First-principles data

When Au4BSi in C2/m, monoclinic is calculated with r²SCAN, the crystallographic density Dx is 13.23 g/cm³, the ⟨dNN⟩ is 2.195 angstrom, the cell length a is 5.868 angstrom, the b-axis lattice constant is 6.111 angstrom, the lattice constant c is 5.992 angstrom and the cell angle beta (conventional cell) is 105.0 degrees. We ran PBEsol on Na2MgTiS4 in I-42m, tetragonal and found that its crystallographic density Dx is 2.516 g/cm³, its ⟨dNN⟩ is 2.482 angstrom, its cell length a is 7.172 angstrom, its lattice constant c is 6.323 angstrom and its average Ti-site bond length (4 nearest neighbors) is 2.273 angstrom.